{"compound": "TlRaO3", "space_group": "I4/mcm", "method": "r2SCAN meta-GGA", "B_0 [GPa]": 88}
{"compound": "Sc3Zr4Tc16Zn", "space_group": "P3m1, trigonal", "method": "r2SCAN meta-GGA", "formation energy from the elements [eV/atom]": -0.29}
{"compound": "AgInGa2As2S2", "space_group": "Pmm2, orthorhombic", "method": "HSE06 hybrid DFT", "formation energy from the elements [eV/atom]": -0.49}
{"compound": "Al7Te10", "space_group": "R32, rhombohedral", "method": "r²SCAN+rVV10", "B_0 [GPa]": 24}